Within HSE06 hybrid DFT, substitutional C on an O site with added F near the amorphous SiO<sub>2</sub>/amorphous InGaZnO<sub>4</sub> interface (d<sub>int</sub> = 1.7 Å (in a-InGaZnO<sub>4</sub>, from interface #1)) (remark: one site in one model; the passivant doesn't stay bonded at the defect; this method missed its lab check) is found to have an isotropic C-13 hyperfine coupling of the atom with the most spin (charge state 0) of 131.9 MHz.

a regular C-C bond with added NH near the interface of SiO2 on the polar faces of 4H-SiC (model 4) (1.1 Å into the 4H-SiC from its (0001) silicon-face interface with SiO<sub>2</sub> (interface 1)) was studied in HSE06 hybrid DFT (remark: one site in one model; the defect moves or rebonds away from this site; its depth differs with its charge; this method missed its lab check), where its isotropic C-13 hyperfine coupling of the atom with the most spin (charge state +1) equals 87.6 MHz.

Within HSE06 hybrid DFT, C_i near the Al<sub>2</sub>O<sub>3</sub>/4H-SiC(0001) interface (5.4 Å into 4H-SiC from interface 2, C face (000-1) of 4H-SiC against Al<sub>2</sub>O<sub>3</sub>, bonded to 1 C + 2 Si at charge +2 and to 4 Si at charge -2) (remark: one site in one model; this method missed its lab check) is found to have an isotropic C-13 hyperfine coupling of the atom with the most spin (charge state 0) of 13.4 MHz.

substitutional C on an O site with added H near the amorphous Al<sub>2</sub>O<sub>3</sub>/amorphous In<sub>3</sub>GaZn<sub>2</sub>O<sub>8</sub> interface (d<sub>int</sub> = 0.3 Å (in a-Al<sub>2</sub>O<sub>3</sub>, from interface #1)) was studied in HSE06 hybrid DFT (remark: one site in one model; this method missed its lab check), where its isotropic C-13 hyperfine coupling of the atom with the most spin (charge state +4) equals 49.6 MHz.

Within HSE06 hybrid DFT, C on O's site with added H near the interface of amorphous HfO2 on amorphous In3GaZn2O8 (2.5 Å into the amorphous In3GaZn2O8 from interface 1) (remark: one site in one model; this method missed its lab check) is found to have an isotropic C-13 hyperfine coupling of the atom with the most spin (charge state +2) of 72.4 MHz.